Computed values

According to Stillinger-Weber (force field), gallium nitride (-0.8% equibiaxial strain in (11-20)) has a strain-induced change in total energy of 1.783 meV per atom and a mean in-plane stress σ_∥ (positive = tensile) of -3.114 GPa.
According to Vashishta (force field), 2H-silicon carbide (+2.4% uniaxial strain parallel to [0001]) has a strain-induced change in total energy of 5.887 meV per atom and a uniaxial tensile stress (negative in compression) of 8.283 GPa.